Simulation summary

formula & space group & system & functional & remark & result \\
\hline
As1 Ga4 N2 P1 & Pm & Zn_Ga center (site 1 of 4), 1 in 16 & DFT (PBEsol) & - & density of states N(E) averaged over approximately E_F ± 0.4 eV 0.127 states/eV per atom \\
NiAs-type IrSn & P63/mmc & Zr_Sn center, 12.5% Zr & DFT (LDA) & - & density of states N(E) averaged over approximately E_F ± 0.4 eV 0.484 states/eV per atom \\
Ba1 O8 Ru2 & P-1 & N_O center (site 3 of 3), 1 in 24 & DFT (r2SCAN) & - & density of states N(E) averaged over approximately E_F ± 0.4 eV 0.386 states/eV per atom; spin polarisation near the Fermi level 84.73 %; cell spin magnetic moment 5 Bohr magnetons; maximum site-projected spin moment 0.465 Bohr magnetons \\
Al1 As2 B3 P2 & P3m1 & S_P center (site 1 of 2), 1 in 8 & TASK & - & density of states N(E) averaged over approximately E_F ± 0.4 eV 0.112 states/eV per atom \\
Al2 Mo3 W2 & R-3m & - & r²SCAN+D3(BJ) & - & density of states N(E) averaged over approximately E_F ± 0.4 eV 0.754 states/eV per atom; E_mix (ref. Al2W5 and Al2Mo5, both R-3m) -37.90 meV per atom \\
Ag1 Zn2 Zr1 & P4/mmm & - & r²SCAN+SOC & - & density of states N(E) averaged over approximately E_F ± 0.4 eV 0.522 states/eV per atom \\
C3 Ga2 V5 & R-3m & - & DFT (PBEsol) & - & density of states N(E) averaged over approximately E_F ± 0.4 eV 0.542 states/eV per atom \\
Mn2 Ni1 Te4 & I41/amd & - & DFT (r2SCAN) & doubtful & density of states N(E) averaged over approximately E_F ± 0.4 eV 0.471 states/eV per atom; spin polarisation near the Fermi level 68.05 %; maximum site-projected spin moment 3.999 Bohr magnetons \\
CoNi6Cu & P4/mmm & neutral Co-on-Ni antisite (next to 4 Co and 8 Ni), 32-atom cell & DFT (r2SCAN) & - & density of states N(E) averaged over approximately E_F ± 0.4 eV 0.971 states/eV per atom; spin polarisation near the Fermi level -69.91 %; cell spin magnetic moment 24.62 Bohr magnetons; maximum site-projected spin moment 2.039 Bohr magnetons \\
Ru4 Sc1 Zr3 & R-3m & Nb_Sc center, 1 in 4 & DFT (r2SCAN) & - & density of states N(E) averaged over approximately E_F ± 0.4 eV 0.273 states/eV per atom \\
Ga3 Sc5 & C2/m & Hf_Sc center (site 3 of 4), 1 in 20 & SCAN+rVV10 & - & density of states N(E) averaged over approximately E_F ± 0.4 eV 0.848 states/eV per atom \\
Ba1 P2 Pt2 & I4/mmm & V_Ba^{0} center, 25-atom cell & hybrid DFT (HSE06) & - & density of states N(E) averaged over approximately E_F ± 0.4 eV 0.222 states/eV per atom \\
Cl4 F1 K2 V1 & P4/mmm & Va_V^{0} center, 32-atom cell & hybrid DFT (HSE06) & doubtful: the average over energy may be far from the value at the Fermi level itself, and can even change the other way & density of states N(E) averaged over approximately E_F ± 0.4 eV 0.047 states/eV per atom; spin polarisation near the Fermi level 57.15 % \\
In3 Mg2 Pd4 & P-3m1 & - & hybrid DFT (HSE06) & - & density of states N(E) averaged over approximately E_F ± 0.4 eV 0.307 states/eV per atom \\
LaNiSb & P63/mmc & Pb substituting for Sb, 1 in 8 & DFT (PBEsol) & - & density of states N(E) averaged over approximately E_F ± 0.4 eV 0.606 states/eV per atom \\
Ag4 Ca1 P2 & Cmmm & Si_P center, 25% Si & DFT (r2SCAN) & - & density of states N(E) averaged over approximately E_F ± 0.4 eV 0.229 states/eV per atom \\
CrMn2AuN & P2 & As substituting for Au, 1 in 6 & DFT (PBEsol) & - & density of states N(E) averaged over approximately E_F ± 0.4 eV 0.872 states/eV per atom; spin polarisation near the Fermi level 0.52 %; cell spin magnetic moment 2.474 Bohr magnetons; maximum site-projected spin moment 2.696 Bohr magnetons \\
Ga11 Ti5 & P4mm & Cd_Ga center (site 7 of 7), 9.09% Cd & r²SCAN+SOC & - & density of states N(E) averaged over approximately E_F ± 0.4 eV 0.393 states/eV per atom \\
Ag1 Au4 Sr2 Zn3 & P-4m2 & V_Zn^{0} center (4-fold site), 30-atom cell & DFT (PBEsol) & - & density of states N(E) averaged over approximately E_F ± 0.4 eV 0.383 states/eV per atom \\
Au2 Bi1 Cu4 Sn5 & P3m1 & V_Au^{0} center (site 1 of 2), 36-atom cell & SOGGA & - & density of states N(E) averaged over approximately E_F ± 0.4 eV 0.371 states/eV per atom \\
Al2 Mo3 W3 & Pmm2 & Si_Al center (site 1 of 2), 1 in 8 & hybrid DFT (HSE06) & - & density of states N(E) averaged over approximately E_F ± 0.4 eV 0.359 states/eV per atom \\
B12 Ba1 Y1 & P4/mmm & Y_i^{0} center, 28-atom cell & DFT (r2SCAN) & - & density of states N(E) averaged over approximately E_F ± 0.4 eV 0.141 states/eV per atom \\
cubic Laves phase LaAl2 & Fd-3m & neutral La vacancy, 24-atom cell & r²SCAN+SOC & - & density of states N(E) averaged over approximately E_F ± 0.4 eV 0.514 states/eV per atom \\
Cu2 Ir7 La1 Y2 & C2/m & Ca_Y center, 1 in 6 & DFT (r2SCAN) & - & density of states N(E) averaged over approximately E_F ± 0.4 eV 0.683 states/eV per atom \\
BaPt3 & C2/m & - & HSE12s & - & density of states N(E) averaged over approximately E_F ± 0.4 eV 0.433 states/eV per atom \\
Pt2 Si1 & I4/mmm & Ag_Si center, 1 in 8 & r²SCAN+SOC & - & density of states N(E) averaged over approximately E_F ± 0.4 eV 0.258 states/eV per atom \\
NbCuAl & I4mm & - & HSE12s & - & density of states N(E) averaged over approximately E_F ± 0.4 eV 0.297 states/eV per atom \\
La5CSe4 & I4 & neutral H interstitial, 40-atom cell & HISS & - & density of states N(E) averaged over approximately E_F ± 0.4 eV 0.371 states/eV per atom \\
As1 Cu3 Se4 & I-42m & P_Cu center (site 2 of 2), 1 in 12 & vdW-DF3-opt2 & - & density of states N(E) averaged over approximately E_F ± 0.4 eV 0.424 states/eV per atom \\
pyrochlore Ca2Ru2O7 & - & Os_Ru center, 1 in 8 & hybrid DFT (HSE06) & doubtful: the cells may be in different spin or electronic states, so their differences needn't come from the stated change & density of states N(E) averaged over approximately E_F ± 0.4 eV 0.088 states/eV per atom; cell spin magnetic moment 0.000 Bohr magnetons \\
Pd3 S1 Se1 Te4 & Cm & - & DFT (r2SCAN) & - & density of states N(E) averaged over approximately E_F ± 0.4 eV 0.443 states/eV per atom \\
Ge2 Ni1 Pd1 Pt2 & P3m1 & - & DFT (r2SCAN) & - & density of states N(E) averaged over approximately E_F ± 0.4 eV 0.343 states/eV per atom \\